Simulation summary

Task: estimate the GGA-PBEsol result for Nb2Zr4B3C (No. 5) (remark: without LO-TO splitting).
Answer: highest zone-center phonon frequency 620 cm⁻¹

Q: What does PET-MAD-S 1.6 (machine-learned potential) give for AgScIrPt (No. 216) (remark: without LO-TO splitting)?
A: The highest zone-center phonon frequency is 233 cm⁻¹.

Task: estimate the r²SCAN result for La2Rh4ZnGe3 (No. 115) (remark: without LO-TO splitting).
Answer: highest zone-center phonon frequency 247 cm⁻¹

Task: estimate the PET-MAD-S 1.6 (machine-learned potential) result for BiTeF (No. 186) ((0001) biaxial strain, ε_∥ = +2%, ε_⊥ = 0) (remark: without LO-TO splitting).
Answer: highest zone-center phonon frequency 203 cm⁻¹